Relaxed structures from a DFT study of a regular Zr-O bond near the interface of orthorhombic Hf0.5Zr0.5O2(100) on amorphous SiO2

They can include metastable forms and reference structures, such as a clean host or a free molecule. Learned potentials proposed many of the starting structures, and made any amorphous part.

A reaction's end (H2Hf25O174Si37Zr25), relaxed in r2SCAN:
263
Lattice="11.3069 0 0 0.0483 11.343 0 0 0 25.8547" pbc="T T T"
O 9.68 7.996 0.004
O 11.181 10.276 0.03
O 6.724 1.071 0.156
O 2.872 6.012 0.168
O 4.94 7.652 0.226
O 9.3 1.887 0.285
O 0.337 6.783 0.318
O 7.259 8.843 0.25
O 4.869 4.118 0.4
O 2.439 10.922 0.372
Zr 9.107 4.126 0.944
Hf 1.088 4.975 0.944
Zr 2.416 1.846 0.953
Hf 3.55 9.302 1.059
Zr 11.29 8.612 1.188
Zr 4.641 5.841 1.3
Zr 6.828 10.697 1.271
Hf 10.46 0.615 1.436
Hf 5.904 2.781 1.358
Hf 8.226 7.402 1.397
O 8.794 10.741 1.734
O 4.247 1.596 1.775
O 10.912 3.687 1.821
O 6.594 6.196 1.851
O 1.857 8.446 1.877
O 7.684 3.323 2.427
O 2.022 3.417 2.437
O 5.314 10.088 2.401
O 0.934 1.093 2.461
O 8.895 5.612 2.578
O 9.908 7.93 2.558
O 6.48 1.026 2.739
O 3.204 5.589 2.669
O 4.157 7.918 2.654
O 11.033 10.239 2.684
O 0.697 6.124 2.933
O 5.284 4.032 3.002
O 7.479 8.678 2.961
O 3.006 10.725 3.027
O 9.782 1.621 3.108
Zr 4.594 0.514 3.62
Zr 0.257 2.858 3.618
Zr 7.058 5.12 3.65
Zr 2.419 7.333 3.621
Zr 9.265 9.701 3.722
Hf 7.943 1.818 4.017
Hf 3.423 4.083 4.023
Hf 10.303 6.304 4.013
Hf 5.645 8.595 3.959
Hf 1.252 10.888 3.983
O 3.483 1.99 4.452
O 10.324 4.241 4.511
O 5.814 6.533 4.461
O 1.234 8.797 4.494
O 8.081 11.104 4.516
O 0.5 1.288 5.036
O 5.058 10.341 5.03
O 7.289 3.561 5.061
O 2.745 5.819 5.129
O 9.565 8.096 5.055
O 1.672 3.561 5.233
O 8.466 5.833 5.217
O 6.17 1.301 5.326
O 3.936 8.087 5.257
O 10.709 10.389 5.272
O 4.677 4.255 5.716
O 0.177 6.523 5.719
O 6.956 8.813 5.669
O 2.466 11.085 5.718
O 9.158 2.017 5.76
Zr 2.3 1.807 6.291
Zr 9.103 4.087 6.301
Zr 4.569 6.351 6.285
Zr 0.069 8.636 6.275
Zr 6.847 10.896 6.287
Hf 10.362 0.638 6.614
Hf 8.118 7.431 6.59
Hf 3.644 9.683 6.613
Hf 5.856 2.883 6.662
Hf 1.359 5.14 6.663
O 6.428 6.23 7.103
O 1.922 8.555 7.126
O 4.132 1.74 7.181
O 10.945 3.974 7.166
O 8.679 10.831 7.157
O 0.822 1.135 7.613
O 9.887 7.958 7.644
O 7.621 3.438 7.725
O 3.143 5.659 7.703
O 5.397 10.239 7.659
O 8.779 5.694 7.846
O 11.033 10.225 7.834
O 1.988 3.398 7.942
O 4.272 7.983 7.861
O 6.523 1.167 7.968
O 0.746 6.268 8.35
O 7.507 8.564 8.322
O 9.76 1.753 8.429
O 5.234 3.953 8.425
O 3.054 10.818 8.377
Zr 6.939 5.227 8.919
Zr 2.498 7.442 8.888
Zr 9.205 9.752 8.889
Zr 4.74 0.651 8.964
Zr 0.172 2.893 8.963
Hf 10.202 6.436 9.188
Hf 1.21 10.844 9.155
Hf 5.694 8.71 9.285
Hf 7.924 1.933 9.351
Hf 3.418 4.053 9.352
O 1.197 8.784 9.649
O 5.683 6.611 9.679
O 10.298 4.362 9.83
O 8.229 11.275 9.925
O 3.51 1.976 9.982
O 0.611 1.226 10.138
O 9.601 8.173 10.24
O 2.719 5.836 10.267
O 5.139 10.467 10.256
O 7.297 3.714 10.423
O 8.406 5.993 10.41
O 10.696 10.406 10.376
O 3.883 8.214 10.544
O 6.165 1.471 10.622
O 1.592 3.559 10.637
O 6.999 8.942 10.934
O 11.306 6.562 11.025
O 4.652 4.305 11.057
O 2.252 10.851 11.135
O 9.145 2.2 11.16
Zr 2.18 1.571 11.53
Zr 9.039 4.292 11.51
Zr 4.454 6.418 11.456
Zr 0.138 8.686 11.455
Hf 10.022 0.43 11.702
Zr 6.735 10.963 11.66
Hf 8.242 7.585 11.844
Hf 1.23 5.283 11.865
Hf 5.907 3.06 12.114
O 6.388 6.402 12.162
O 1.834 8.239 12.294
Hf 3.36 9.522 12.312
O 10.863 3.999 12.541
O 8.484 11.007 12.53
O 0.281 1.498 12.657
O 3.008 5.823 12.847
O 9.901 8.207 12.896
O 3.499 1.015 12.964
O 8.787 5.837 13.003
O 11.006 10.353 12.97
O 6.118 1.272 13.138
O 5.175 10.398 13.093
O 7.439 3.852 13.234
O 4.616 7.771 13.187
O 1.913 3.296 13.272
Si 0.299 2.896 13.447
O 7.295 8.321 13.534
O 4.553 3.437 13.594
Si 6.109 7.273 13.575
Si 4.816 0.517 13.785
O 0.799 5.865 13.793
H 8.59 1.293 14.048
Si 10.351 9.299 14.033
Si 7.813 5.19 14.156
O 2.709 9.881 14.174
H 8.841 1.952 14.278
Si 2.28 6.135 14.338
Si 3.178 3.523 14.395
O 6.493 6.063 14.63
O 0.317 8.728 14.836
O 11.123 2.735 14.932
O 9.219 9.627 15.142
O 2.897 4.898 15.19
O 2.551 7.456 15.201
Si 1.889 8.941 15.186
O 4.78 0.678 15.411
O 2.877 2.358 15.484
O 8.7 4.997 15.491
O 0.408 0.306 15.992
Si 11.127 1.784 16.239
Si 4.121 1.835 16.372
O 9.54 7.364 16.448
O 5.084 3.151 16.537
O 9.575 1.586 16.649
Si 9.237 8.955 16.635
Si 9.426 5.776 16.728
O 1.814 9.551 16.706
O 10.817 5.006 17.054
Si 0.581 10.498 17.156
O 7.529 3.08 17.323
O 0.594 2.639 17.371
O 7.812 9.154 17.434
O 10.479 9.693 17.398
Si 6.064 3.579 17.753
O 3.692 1.401 17.88
Si 8.729 2.18 17.884
Si 11.106 3.824 18.143
O 8.649 5.586 18.117
O 6.112 5.156 18.151
O 0.897 11.325 18.514
O 8.085 0.95 18.694
O 9.755 3.114 18.736
Si 7.095 8.921 18.902
Si 7.349 5.814 19.011
O 5.585 2.743 19.051
O 5.482 9.076 19.189
Si 4.269 1.852 19.348
O 0.688 4.358 19.349
O 7.318 7.385 19.306
O 1.313 6.924 19.704
O 7.818 9.956 19.913
Si 8.46 0.066 19.989
Si 0.332 10.959 19.984
O 4.719 0.536 20.145
O 0.556 9.381 20.102
O 10.085 11.269 20.09
O 3.309 2.67 20.387
O 7.488 5.064 20.428
Si 1.186 5.459 20.385
O 3.1 8.768 20.426
Si 1.571 8.257 20.593
Si 4.71 8.81 20.616
O 2.648 5.109 20.943
O 1.006 0.457 21.139
O 5.097 4.365 21.201
O 7.984 0.875 21.279
Si 3.586 3.91 21.432
O 5.197 7.448 21.351
Si 4.701 0.169 21.727
Si 6.598 4.619 21.699
O 0.192 5.545 21.665
O 5.101 9.946 21.71
O 1.105 7.952 22.121
O 7.238 3.261 22.269
O 3.272 0.412 22.379
Si 7.245 1.665 22.439
Si 1.702 0.661 22.566
O 5.747 1.076 22.56
O 6.509 5.772 22.837
Si 0.466 6.633 22.84
Si 5.469 7.018 22.894
O 3.399 3.669 23.031
O 1.408 2.144 23.149
O 4.093 6.67 23.654
O 10.408 6.789 23.685
O 6.172 8.218 23.748
O 1.225 10.931 23.672
O 8.098 1.397 23.792
O 1.618 6.197 23.87
Si 2.521 2.857 24.132
Si 2.831 6.942 24.668
O 3.313 1.734 24.966
O 2.66 8.475 25.156
Si 7.923 1.907 25.288
Si 10.189 6.451 25.271
Si 5.876 8.678 25.251
Si 1.133 11.107 25.261
O 1.876 3.592 25.483
O 10.682 4.801 25.517
O 7.431 3.411 25.639
O 5.203 10.106 25.628
O 0.587 1.234 25.784
O 8.638 5.905 25.811

A reaction's end (H2Hf25O174Si37Zr25), relaxed in r2SCAN:
263
Lattice="11.3069 0 0 0.0483 11.343 0 0 0 25.8547" pbc="T T T"
O 11.188 10.261 0.015
O 6.732 1.055 0.148
O 2.861 6.007 0.151
O 4.927 7.651 0.218
O 7.252 8.831 0.246
O 9.308 1.875 0.281
O 0.332 6.77 0.304
O 4.869 4.106 0.387
O 2.442 10.922 0.377
Zr 9.111 4.11 0.936
Hf 1.084 4.969 0.946
Zr 2.417 1.834 0.951
Hf 3.549 9.306 1.079
Zr 11.295 8.598 1.173
Hf 5.905 2.768 1.345
Zr 4.637 5.833 1.28
Zr 6.835 10.686 1.27
Hf 10.468 0.598 1.425
Hf 8.226 7.388 1.389
O 8.803 10.724 1.724
O 4.251 1.579 1.765
O 10.917 3.674 1.813
O 6.59 6.184 1.839
O 1.856 8.431 1.881
O 0.943 1.073 2.449
O 7.688 3.305 2.41
O 2.026 3.398 2.438
O 5.324 10.068 2.401
O 9.916 7.912 2.545
O 8.894 5.598 2.569
O 6.482 1.009 2.73
O 3.207 5.569 2.652
O 4.159 7.901 2.653
O 11.043 10.221 2.672
O 0.703 6.105 2.919
O 5.288 4.011 2.99
O 7.488 8.66 2.953
O 3.016 10.7 3.009
O 9.791 1.606 3.091
Zr 4.604 0.495 3.615
Zr 0.264 2.839 3.61
Zr 7.06 5.101 3.638
Zr 2.424 7.312 3.616
Zr 9.276 9.68 3.712
Hf 7.953 1.801 4.002
Hf 3.43 4.064 4.011
Hf 10.309 6.285 4.004
Hf 5.653 8.574 3.953
Hf 1.263 10.867 3.973
O 3.498 1.972 4.444
O 10.335 4.226 4.493
O 5.822 6.515 4.452
O 1.252 8.78 4.493
O 8.094 11.085 4.505
O 0.514 1.265 5.019
O 7.295 3.539 5.038
O 9.575 8.073 5.045
O 5.068 10.322 5.023
O 2.756 5.797 5.119
O 1.685 3.539 5.23
O 8.475 5.808 5.208
O 6.182 1.278 5.321
O 3.944 8.069 5.255
O 10.72 10.359 5.255
O 9.177 2 5.72
O 4.688 4.236 5.703
O 0.195 6.505 5.704
O 6.968 8.795 5.653
O 2.487 11.068 5.703
Zr 2.314 1.789 6.288
Zr 9.116 4.06 6.286
Zr 4.575 6.332 6.277
Zr 0.082 8.614 6.267
Zr 6.86 10.872 6.277
Hf 10.376 0.618 6.59
Hf 5.86 2.863 6.648
Hf 8.128 7.409 6.576
Hf 3.66 9.668 6.606
Hf 1.373 5.118 6.661
O 10.963 3.961 7.14
O 6.431 6.217 7.091
O 1.937 8.56 7.132
O 4.142 1.723 7.184
O 8.685 10.818 7.157
O 0.841 1.101 7.587
O 9.896 7.938 7.631
O 7.627 3.415 7.684
O 3.156 5.644 7.7
O 5.413 10.221 7.655
O 8.78 5.679 7.842
O 11.037 10.2 7.818
O 4.294 7.963 7.855
O 6.53 1.14 7.974
O 1.997 3.381 7.959
O 9.774 1.743 8.333
O 0.764 6.274 8.329
O 7.517 8.551 8.289
O 5.24 3.948 8.407
O 3.082 10.804 8.378
Zr 6.941 5.212 8.9
Zr 2.52 7.429 8.881
Zr 9.211 9.724 8.88
Zr 4.758 0.631 8.971
Zr 0.159 2.863 8.951
Hf 1.227 10.805 9.135
Hf 10.224 6.416 9.165
Hf 7.957 1.915 9.319
Hf 5.711 8.71 9.277
Hf 3.443 4.033 9.368
O 5.738 6.626 9.712
O 1.209 8.75 9.657
O 10.35 4.386 9.759
O 3.564 1.972 10.011
O 8.316 11.273 9.965
O 0.654 1.197 10.101
O 9.602 8.139 10.239
O 7.331 3.692 10.331
O 2.74 5.819 10.271
O 5.186 10.465 10.267
O 8.416 5.963 10.424
O 10.727 10.362 10.354
O 3.894 8.213 10.533
O 6.238 1.458 10.673
O 1.62 3.536 10.653
O 9.37 2.215 10.917
O 7.099 8.965 10.861
O 11.317 6.533 11.018
O 4.737 4.334 11.053
O 2.263 10.843 11.108
Zr 0.124 8.646 11.45
Zr 2.186 1.553 11.515
Zr 9.069 4.24 11.455
Zr 4.463 6.431 11.465
Hf 10.019 0.426 11.628
Zr 6.764 10.945 11.723
Hf 8.221 7.544 11.807
Hf 1.251 5.267 11.855
Hf 5.997 3.058 12.132
O 6.355 6.479 12.264
O 1.824 8.247 12.301
Hf 3.334 9.547 12.346
H 7.871 3.132 12.534
O 10.868 4.002 12.499
O 0.257 1.467 12.632
O 8.467 11.292 12.605
O 3.024 5.843 12.854
O 9.869 8.06 12.926
O 10.892 10.256 12.929
O 3.417 0.949 13.008
O 8.536 5.59 13.071
O 5.166 10.432 13.119
O 6.067 1.314 13.172
O 4.573 7.882 13.176
O 1.864 3.28 13.284
Si 0.256 2.875 13.406
O 7.264 8.556 13.368
O 4.462 3.376 13.545
Si 6.092 7.506 13.578
Si 4.775 0.545 13.804
O 0.801 5.864 13.777
Si 10.298 9.206 14.03
O 6.803 4.006 14.205
O 2.663 9.887 14.201
Si 2.273 6.143 14.336
Si 3.125 3.511 14.383
Si 7.68 5.389 14.445
H 6.066 3.85 14.821
O 6.532 6.523 14.811
O 0.283 8.702 14.842
O 11.014 2.737 14.87
O 9.171 9.537 15.146
O 2.891 4.898 15.178
O 2.527 7.457 15.217
Si 1.849 8.936 15.203
O 4.768 0.715 15.435
O 2.86 2.386 15.522
O 8.672 5.263 15.693
O 0.436 0.353 15.957
Si 11.092 1.806 16.186
Si 4.119 1.876 16.39
O 5.111 3.197 16.545
O 9.548 1.575 16.603
O 9.655 7.474 16.722
Si 9.227 9.036 16.701
O 1.76 9.56 16.717
Si 9.495 5.891 16.931
O 10.865 5.056 17.132
Si 0.578 10.576 17.149
O 0.58 2.666 17.299
O 7.547 3.099 17.326
O 10.428 9.879 17.399
O 7.784 9.222 17.469
Si 6.097 3.609 17.785
O 3.708 1.45 17.9
Si 8.736 2.167 17.861
Si 11.127 3.81 18.153
O 6.191 5.184 18.177
O 8.757 5.607 18.325
O 0.857 0.051 18.511
O 8.088 0.94 18.669
O 9.778 3.075 18.718
Si 7.071 8.958 18.931
O 5.598 2.779 19.071
Si 7.385 5.846 19.102
O 5.453 9.081 19.196
O 7.321 7.426 19.333
Si 4.285 1.881 19.371
O 0.716 4.281 19.383
O 1.26 6.887 19.68
Si 8.458 0.09 19.989
O 0.565 9.381 20.014
O 7.772 9.998 19.955
Si 0.331 10.965 19.964
O 10.081 11.255 20.089
O 4.748 0.561 20.151
O 3.313 2.689 20.4
Si 1.173 5.43 20.389
O 3.073 8.706 20.412
O 7.474 5.104 20.521
Si 1.529 8.232 20.551
Si 4.677 8.79 20.615
O 2.647 5.131 20.95
O 1.002 0.428 21.143
O 8.009 0.96 21.249
O 5.088 4.378 21.232
O 5.202 7.441 21.351
Si 3.575 3.929 21.451
Si 4.702 0.168 21.729
O 0.178 5.517 21.667
O 5.037 9.934 21.707
Si 6.574 4.631 21.771
O 1.024 7.957 22.072
O 7.202 3.267 22.337
O 3.277 0.46 22.366
Si 7.254 1.667 22.451
Si 1.702 0.661 22.564
O 5.777 1.028 22.57
Si 0.432 6.633 22.823
O 6.471 5.78 22.906
Si 5.446 7.039 22.907
O 3.374 3.683 23.044
O 1.391 2.141 23.145
O 4.059 6.709 23.645
O 10.377 6.771 23.672
O 6.152 8.247 23.743
O 1.251 10.919 23.668
O 8.121 1.375 23.789
O 1.596 6.233 23.85
Si 2.503 2.851 24.135
Si 2.802 6.962 24.669
O 3.303 1.726 24.956
O 2.631 8.488 25.172
Si 7.933 1.891 25.284
Si 10.18 6.437 25.262
Si 5.865 8.684 25.255
Si 1.143 11.095 25.255
O 1.867 3.582 25.487
O 10.681 4.79 25.509
O 7.436 3.395 25.626
O 5.197 10.109 25.64
O 0.589 1.22 25.773
O 8.633 5.89 25.805
O 9.676 7.983 25.849

A reaction's end (H2Hf25O174Si37Zr25), relaxed in HSE06:
263
Lattice="11.3069 0 0 0.0483 11.343 0 0 0 25.8547" pbc="T T T"
O 9.695 7.981 0.022
O 11.206 10.251 0.056
O 6.746 1.066 0.183
O 2.89 6 0.166
O 4.963 7.646 0.242
O 9.315 1.89 0.291
O 0.354 6.782 0.324
O 7.274 8.848 0.261
O 4.905 4.138 0.411
O 2.455 10.921 0.38
Zr 2.413 1.831 0.963
Zr 9.119 4.125 0.96
Hf 1.101 4.974 0.961
Hf 3.563 9.293 1.063
Zr 11.296 8.591 1.21
Zr 4.65 5.84 1.309
Zr 6.835 10.689 1.288
Hf 10.462 0.602 1.443
Hf 5.913 2.784 1.37
Hf 8.229 7.397 1.406
O 4.241 1.62 1.792
O 10.913 3.713 1.85
O 8.791 10.75 1.755
O 6.593 6.206 1.877
O 1.862 8.461 1.891
O 7.687 3.329 2.437
O 2.015 3.405 2.448
O 5.317 10.091 2.408
O 0.929 1.092 2.463
O 8.889 5.612 2.591
O 9.904 7.931 2.567
O 3.197 5.587 2.659
O 4.154 7.917 2.663
O 11.027 10.231 2.695
O 6.473 1.025 2.75
O 0.704 6.156 2.937
O 5.291 4.054 3.003
O 7.486 8.698 2.959
O 3.013 10.75 3.034
O 9.792 1.632 3.107
Zr 4.591 0.513 3.62
Zr 0.254 2.85 3.621
Zr 2.421 7.33 3.62
Zr 7.058 5.12 3.657
Zr 9.264 9.697 3.728
Hf 7.948 1.816 4.023
Hf 3.426 4.082 4.021
Hf 10.305 6.302 4.021
Hf 5.65 8.595 3.965
Hf 1.255 10.883 3.987
O 3.511 1.996 4.469
O 10.348 4.249 4.527
O 5.836 6.541 4.476
O 1.258 8.8 4.507
O 8.106 11.109 4.53
O 0.512 1.286 5.031
O 5.068 10.348 5.027
O 7.301 3.564 5.06
O 2.756 5.82 5.12
O 9.574 8.098 5.056
O 1.683 3.554 5.234
O 8.477 5.828 5.222
O 6.196 1.298 5.339
O 3.952 8.083 5.264
O 10.72 10.381 5.274
O 4.69 4.272 5.71
O 0.191 6.54 5.715
O 6.973 8.83 5.662
O 2.479 11.099 5.713
O 9.177 2.034 5.753
Zr 2.306 1.804 6.285
Zr 9.108 4.086 6.3
Zr 4.573 6.348 6.282
Zr 0.075 8.634 6.272
Zr 6.854 10.893 6.286
Hf 10.364 0.637 6.611
Hf 8.12 7.433 6.59
Hf 3.647 9.684 6.61
Hf 5.857 2.885 6.661
Hf 1.361 5.141 6.658
O 6.424 6.251 7.111
O 1.919 8.577 7.134
O 4.129 1.762 7.189
O 10.942 3.997 7.175
O 8.676 10.85 7.172
O 0.823 1.144 7.596
O 9.891 7.965 7.639
O 5.401 10.247 7.645
O 7.623 3.446 7.716
O 3.142 5.671 7.688
O 8.77 5.7 7.842
O 11.03 10.229 7.827
O 1.982 3.406 7.937
O 4.264 7.991 7.863
O 6.516 1.173 7.973
O 0.755 6.284 8.337
O 7.518 8.586 8.312
O 9.771 1.773 8.418
O 5.242 3.975 8.415
O 3.065 10.838 8.366
Zr 0.175 2.894 8.949
Zr 6.939 5.23 8.91
Zr 2.496 7.443 8.878
Zr 9.218 9.75 8.879
Zr 4.739 0.654 8.954
Hf 1.218 10.837 9.146
Hf 10.207 6.43 9.179
Hf 7.929 1.937 9.344
Hf 3.422 4.05 9.345
Hf 5.7 8.714 9.276
O 5.7 6.622 9.677
O 1.212 8.785 9.651
O 10.316 4.365 9.832
O 8.284 11.289 9.945
O 3.531 1.981 9.991
O 0.632 1.229 10.108
O 2.73 5.839 10.25
O 9.603 8.172 10.226
O 5.163 10.478 10.23
O 7.306 3.72 10.405
O 8.415 5.987 10.399
O 10.711 10.397 10.362
O 3.889 8.214 10.539
O 6.188 1.47 10.613
O 1.605 3.556 10.626
O 7.012 8.964 10.923
O 4.664 4.324 11.04
O 11.316 6.57 11.008
O 9.148 2.217 11.146
O 2.266 10.863 11.117
Zr 4.456 6.422 11.438
Zr 0.125 8.681 11.44
Zr 2.172 1.567 11.513
Zr 9.04 4.292 11.495
Hf 9.987 0.423 11.671
Zr 6.726 10.972 11.654
Hf 1.227 5.277 11.849
Hf 8.233 7.583 11.828
Hf 5.903 3.065 12.096
O 6.383 6.41 12.146
O 1.812 8.257 12.284
Hf 3.344 9.516 12.308
O 10.858 4 12.529
O 8.455 11.057 12.543
O 0.268 1.5 12.614
O 3.003 5.834 12.821
O 9.894 8.205 12.878
O 10.971 10.35 12.945
O 3.464 1.012 12.963
O 8.78 5.834 12.983
O 6.082 1.278 13.112
O 5.159 10.411 13.066
O 7.433 3.86 13.212
O 4.613 7.768 13.167
O 1.896 3.288 13.268
Si 0.283 2.883 13.425
O 7.287 8.32 13.515
O 4.534 3.432 13.562
Si 6.104 7.275 13.557
Si 4.789 0.523 13.767
O 0.803 5.86 13.77
Si 10.337 9.296 14.017
H 8.416 1.306 14.129
Si 7.806 5.196 14.135
O 2.708 9.872 14.174
Si 2.279 6.137 14.314
H 8.665 1.929 14.445
Si 3.17 3.522 14.376
O 6.485 6.066 14.607
O 0.307 8.741 14.818
O 11.086 2.695 14.899
O 9.209 9.613 15.132
O 2.902 4.903 15.161
O 2.532 7.453 15.187
Si 1.877 8.94 15.178
O 4.767 0.678 15.393
O 2.882 2.371 15.479
O 8.683 5.012 15.477
O 0.398 0.308 16.001
Si 11.11 1.783 16.231
Si 4.122 1.835 16.361
O 5.097 3.137 16.53
O 9.526 7.365 16.453
Si 9.227 8.954 16.628
O 9.568 1.584 16.663
Si 9.407 5.779 16.721
O 1.796 9.548 16.697
O 10.797 5.013 17.048
Si 0.568 10.495 17.156
O 0.58 2.658 17.342
O 7.526 3.066 17.348
O 7.806 9.157 17.431
O 10.467 9.692 17.387
Si 6.059 3.568 17.754
O 3.69 1.401 17.868
Si 8.733 2.177 17.904
Si 11.1 3.833 18.131
O 6.101 5.145 18.145
O 8.63 5.58 18.106
O 0.875 11.321 18.517
O 8.111 0.95 18.729
O 9.761 3.119 18.738
Si 7.093 8.919 18.897
O 5.567 2.741 19.049
Si 7.333 5.809 19.002
O 5.483 9.075 19.197
Si 4.255 1.848 19.34
O 0.682 4.364 19.338
O 7.306 7.38 19.287
O 1.323 6.91 19.707
O 7.82 9.946 19.91
Si 8.472 0.049 20.013
Si 0.337 10.939 19.991
O 4.696 0.534 20.142
O 0.578 9.366 20.081
O 10.092 11.232 20.127
O 3.301 2.663 20.383
O 7.465 5.066 20.421
Si 1.188 5.448 20.385
O 3.109 8.742 20.438
Si 1.578 8.241 20.592
Si 4.715 8.808 20.624
O 2.648 5.091 20.936
O 1.014 0.424 21.153
O 5.091 4.338 21.237
O 7.999 0.847 21.308
Si 3.576 3.892 21.439
O 5.215 7.458 21.368
Si 4.694 0.174 21.724
Si 6.597 4.611 21.701
O 0.204 5.538 21.672
O 5.093 9.953 21.71
O 1.088 7.95 22.112
O 7.256 3.254 22.254
O 3.274 0.418 22.392
Si 7.25 1.661 22.443
O 5.748 1.082 22.542
Si 1.701 0.639 22.581
O 6.518 5.767 22.835
Si 0.471 6.631 22.844
Si 5.486 7.017 22.904
O 3.36 3.649 23.031
O 1.389 2.113 23.172
O 4.114 6.671 23.665
O 10.42 6.771 23.699
O 1.238 10.907 23.69
O 8.084 1.401 23.807
O 6.19 8.211 23.765
O 1.636 6.218 23.866
Si 2.5 2.839 24.145
Si 2.851 6.939 24.675
O 3.303 1.732 24.984
O 2.691 8.467 25.171
Si 7.934 1.906 25.306
Si 10.204 6.443 25.287
Si 5.894 8.674 25.265
Si 1.145 11.09 25.276
O 1.867 3.574 25.502
O 10.691 4.801 25.544
O 5.223 10.098 25.647
O 7.447 3.406 25.663
O 0.592 1.211 25.796
O 8.654 5.897 25.834
